- CdGaSbTe (R3m): the study of doping limits (r2SCAN+rVV10, against HSE06's band edges) n-type doping limit below the conduction-band bottom -0.37 eV, p-type doping limit above the valence-band top -0.05 eV, higher doping limit -0.05 eV
- In2TeSe2 (R3m, No. 160): the study of doping limits (r2SCAN+rVV10, against HSE06's band edges) n-type doping limit below the conduction-band bottom -0.62 eV